Simulation summary

At the hybrid DFT (HSE06) level, a hafnium-for-aluminum substitution adjacent to an aluminum vacancy in theta-Al₂O₃ (charge +1, spin 3/2, on the Al site with 4 O at a mean 1.77 Å and the Al site with 4 O at a mean 1.77 Å, about Cs symmetry, nucleus: O with 3 Al at 1.76 to 1.89 Å, 2.46 Å from the atom with the most spin, mean of 2 alike) (remark: the ground state is unsure) shows an isotropic ¹⁷O hyperfine coupling a of -9.32 MHz, an axial ¹⁷O hyperfine coupling b (A∥ = a + 2b) of -6.08 MHz, a quadrupole coupling eQVzz/h of ¹⁷O of 1.83 MHz, a field-gradient asymmetry η of 0.63, a net spin on the atom (in its Voronoi cell) of 0.101 electrons and a net s spin on the atom (in its PAW sphere) of 0.004 electrons. According to LAK on r2SCAN geometries, a Ga atom (bonded to 4 O; to 5 O without the defect; 2.86 Å from the defect) at interstitial H (charge +1; as a hydroxyl; nearest metals Ga at 2.4 Å, Ga at 2.4 Å, Ga at 2.4 Å, Ga at 2.5 Å and Ga at 2.9 Å) in amorphous oxide of Ga and Zn in the atomic ratio 5:1 (remark: such values missed their lab check; a learned potential made the glass) has a quadrupole coupling C_Q of ⁷¹Ga of -7.1 MHz.